melilite-type K2CoV2O7, at a temperature of 300 K
functional: r²SCAN+U
four-phonon scattering as a percentage of all scattering of heat-carrying phonons: 15
100 × κC/(κP + κC): 30

CoNi14Rh (space group #38)
functional: r²SCAN with spin–orbit coupling
m_orb(Rh) for M ∥ c: 0.049 μ_B
μ_orb of Rh (spins ∥ a): 0.049 μ_B

Ti4MnSb2 (space group #140)
functional: r²SCAN with spin–orbit coupling
MCA constant: -0.066 MJ/m³
E_MAE: -0.055 meV per magnetic atom

PbSe3 (space group Pnma)
functional: r²SCAN+rVV10
electric field gradient Vzz at Pb: 5.40 ×10²¹ V/m²

La2TeO6 (space group #19), n-type carriers
functional: HSE06 with spin–orbit coupling
thermoelectric power at 300 K and a carrier density of 1e+21 cm⁻³: -14 μV/K

Heusler ScPd2Sn, V_Sn^0, Sn-rich limit
functional: r²SCAN
remark: ends as Pd on Sn's site beside a vacancy of Pd
defect formation energy: 1.6 eV

La2Ir3PtSi4 (space group P-4m2)
functional: r²SCAN
electric field gradient Vzz at Pt: -0.30 ×10²¹ V/m²
Pt-site field-gradient asymmetry parameter: 0.00

LaAu2Ge2 (space group I4/mmm)
functional: r²SCAN
electric field gradient Vzz at La: -0.38 ×10²¹ V/m²
size of the La NMR quadrupolar coupling CQ: 1.91 MHz
max. NQR freq. (La): 0.408 MHz
electric field gradient Vzz at Au: -9.78 ×10²¹ V/m²
Au-site field-gradient asymmetry parameter: 0.00

Cr2RuRh9 (space group #123)
functional: r²SCAN with spin–orbit coupling
m_orb(Cr) for M ∥ c: 0.007 μ_B
μ_orb of Cr (spins ∥ a): 0.006 μ_B

Ag2HgTeBr2 (space group #36)
functional: r²SCAN+rVV10
Ag-site field-gradient asymmetry parameter: 0.17
electric field gradient Vzz at Hg: -55.5 ×10²¹ V/m²
Hg-site field-gradient asymmetry parameter: 0.14
size of the Hg NMR quadrupolar coupling CQ: 519 MHz
max. NQR freq. (Hg): 260 MHz

AuIrTe4 (space group #10), 197Au nuclear gamma resonance (NGR) spectrum
functional: r²SCAN+rVV10
electric quadrupole splitting at the gold nucleus: 2.84 mm/s
electric field gradient Vzz at Au: 26.5 ×10²¹ V/m²
Au-site field-gradient asymmetry parameter: 0.26

ordered Hf0.75Zr0.25O2 (space group #1), Fe_Hf, Wyckoff position 1a at (0.53, 0.5, 0.94), chemical potentials most favourable to the defect
functional: r²SCAN with HSE06 band edges
formation energy at the VBM for charge state -4: 17.75 eV

LaIrGa2 (space group #11)
functional: r²SCAN
size of the Ir NMR quadrupolar coupling CQ: 432 MHz
max. NQR freq. (Ir): 228 MHz

La2Mg4IrPt (space group #38), 193Ir nuclear gamma resonance (NGR) spectrum
functional: r²SCAN
electric quadrupole splitting at the iridium nucleus: 4.73 mm/s
electric field gradient Vzz at Ir: 26.8 ×10²¹ V/m²
Ir-site field-gradient asymmetry parameter: 0.97

SrGd2F8 (space group #12)
functional: r²SCAN with spin–orbit coupling
μ_orb of Gd (spins ∥ [−0.11 0 1]): 0.014 μ_B
m_orb(Gd) for M ∥ b: 0.014 μ_B

ZnGa2Se2S2 (space group #5)
functional: r²SCAN
rms vibrational amplitude of zinc along a single axis at T = 298 K: 0.109 angstrom
rms vibrational amplitude of gallium along a single axis at T = 298 K: 0.097 angstrom
rms vibrational amplitude of selenium along a single axis at T = 298 K: 0.096 angstrom
rms vibrational amplitude of sulfur along a single axis at T = 298 K: 0.097 angstrom

ZrGeTe3Se (space group Cmc21)
functional: HSE06 with spin–orbit coupling
600 K thermoelectric power (TEP) without doping: -10 μV/K
900 K thermoelectric power (TEP) without doping: 3 μV/K

m-ZrO2, O_i, at the chemical potential limit most favorable to the defect
functional: r²SCAN with HSE06 band edges
formation energy at the VBM for charge state +2: 0.70 eV
formation energy at the VBM for charge state 0: 2.56 eV

Sc3TaCo4 (space group #47)
functional: r²SCAN with spin–orbit coupling
MCA constant: 0.70 MJ/m³
E_MAE: 0.13 meV per magnetic atom
anisotropy field: 8.0 T
κ (magnetic hardness): 4.25
theoretical limit of the magnetic energy product (BH)_max: 10 kJ/m³

AgInS2(101) [I-42d] on a ZnGeAs2(101) [I-42d] substrate, lattice match 2
functional: r²SCAN+rVV10
remark: this method missed its lab check
valence band lineup (AgInS2 measured from ZnGeAs2): -0.32 eV
conduction band lineup (AgInS2 measured from ZnGeAs2): -0.12 eV

NbN on 6H-SiC(000-1)
functional: r²SCAN
interfacial energy γ: 0.29 J m-2

ZnRh2O4(110) [Fd-3m] on a ZnSb(010) [Pbca] substrate
functional: r²SCAN+rVV10 with HSE06 band edges
valence band lineup (ZnRh2O4 measured from ZnSb): -1.34 eV
conduction band lineup (ZnRh2O4 measured from ZnSb): 1.01 eV

La(SeO3)F (space group #11), n-type carriers
functional: HSE06 with spin–orbit coupling
thermoelectric power at 300 K and a carrier density of 1e+18 cm⁻³: -653 μV/K
thermoelectric power at 300 K and a carrier density of 1e+19 cm⁻³: -456 μV/K
thermoelectric power at 300 K and a carrier density of 1e+20 cm⁻³: -262 μV/K
thermoelectric power at 300 K and a carrier density of 1e+21 cm⁻³: -102 μV/K

RbUIrO6 (space group #74)
functional: r²SCAN
Ir-projected spin moment magnitude from a calculation with spin-orbit coupling: 0.30 μ_B
total spin magnetic moment with spin-orbit coupling: 0.16 μB per formula unit